| crystal | symmetry | system | functional | remark | result |
|---|---|---|---|---|---|
| amorphous Si3N4 with 4.3 NH2 and 4.3 NH per nm² | - | reaction Mo(CO)6 → MoC6O6(NH2)* (in which the surface's Si-N bond parts, with what it took from the surface in brackets) at a full inhibitor layer of butylamine (bound by BuNH2 → C4H11N*; 1.7 per nm²), less one molecule per cell,, 1.16 nm² cell | HSE06-D3(BJ)//r²SCAN+rVV10 | not checked against measurements; its edge-sharing tetrahedra may be unusually reactive; one patch of a glass that a learned potential made; the slab has a lower form | TS energy relative to separated reactants 0.54 eV; ETS − EIS, with the adsorbed state as initial state (IS) 1.25 eV; inhibitor-induced shift in transition-state energy (inhibited minus uninhibited surface, each at its best site) -0.34 eV; reaction energy from the separated reactants to the adsorbed products -0.91 eV |
| the reaction Me-amd* + CH3OH* → HMe-amd* + CH3O* on Ir(111) | - | HMe-amd: N,N'-dimethylacetamidine, Me-amd: N,N'-dimethylacetamidinate | rev-vdW-DF2 | this method missed its lab check | transition-state energy relative to the separately adsorbed reactants 0.34 eV |
| gas-phase reaction HF + SiH3OSiOSiH3 → SiHF(OSiH3)2 | - | second reactant: a molecular model of a twofold Si, which is a silylene; surface modeled: silica | ωB97X-D3(BJ) | - | separation in the product of the hydrogen and fluorine atoms whose bond was cleaved 2.48 angstrom; residual H···F Mayer bond order in the product after cleavage of that bond 0.00; new H–Si bond length in the product 1.47 angstrom; H–Si Mayer bond order in the product (new bond) 0.97; new Si–F bond length in the product 1.60 angstrom; Si–F Mayer bond order in the product (new bond) 1.13 |
| AlN(0001) having three Al–NH2 and one Al–NH3 per four top-layer Al atoms, with 3.0 Al–NH2 per nm² then converted to Al–Cl | - | removal of one surface atom as AlCl3(g), cell area 1.00 nm² | r²SCAN+rVV10 | not checked against measurements; an upper bound; the polar slab has an unscreened field | minimum removal energy over the sites sampled, any ligands coming from the surface 7.87 eV |
| pristine rutile TiO2(110) | - | etch step Cl2(g) → Cl (on 1 O) + Cl (on 1 Ti) (Cl2 breaking its Cl-Cl bond), cell area 1.15 nm² | RPBE//r²SCAN+rVV10 | not checked against measurements; sensitive to the slab's thickness | pre-reaction adsorption energy, negative for a bound state 0.25 eV; reaction energy from the separated reactants to the product 0.22 eV |
| splitting of adsorbed Ta(CH3O)3(NH2) into adsorbed Ta(CH3O)3(NH) and one hydrogen adatom on the nitrogen-terminated (10-11) plane of epsilon-phase TaN | - | - | optB88-vdW//rev-vdW-DF2 | the same calculation in rev-vdW-DF2 missed its lab check; a stray imaginary mode, so a lower structure may lie near | activation energy (Ea) relative to the adsorbed reactant state 1.12 eV |
| amorphous indium gallium zinc oxide with an atomic ratio of In:Ga:Zn = 5:1:6 | - | In atom (neighbours O at 2.09, 2.10, 2.12, 2.15 and 2.28 Å; nearest metal Zn at 3.01 Å; 4.16 Å from the defect) at interstitial H (charge 0; as H on metal; nearest metals Zn at 1.8 Å, Zn at 1.9 Å, In at 2.1 Å, Zn at 2.1 Å and In at 3.2 Å) | HSE06 on r²SCAN geometries | a learned potential made the glass; the structure isn't a minimum in HSE06; this method's Ga and In couplings were 30 to 70% too small in two measured radicals; the isotropic part lacks core polarization; this form is never the stable one in HSE06 | ¹¹⁵In isotropic hyperfine coupling constant -59.0 MHz; principal ¹¹⁵In hyperfine coupling constant of least magnitude -51.1 MHz; principal value of A(¹¹⁵In) with the second-largest magnitude -62.2 MHz; ¹¹⁵In A-tensor principal value (largest by absolute value) -63.6 MHz |
| NiSi | Pnma | 0.2 at.% excess Si | RPBE + transition-state theory with r²SCAN vibrations | the same calculation in r2SCAN missed its lab check on diffusion in compounds; a lower path may exist | Ea of the net-transport (non-tracer) diffusivity of Ni along a at 300 °C 2.02 eV; lg D of Ni parallel to a at 100 °C, mass-transport diffusivity rather than tracer diffusivity, D in cm² s⁻¹ -31.1; lg D of Ni parallel to a at 300 °C, mass-transport diffusivity rather than tracer diffusivity, D in cm² s⁻¹ -21.6; lg D of Ni parallel to a at 400 °C, mass-transport diffusivity rather than tracer diffusivity, D in cm² s⁻¹ -18.9 |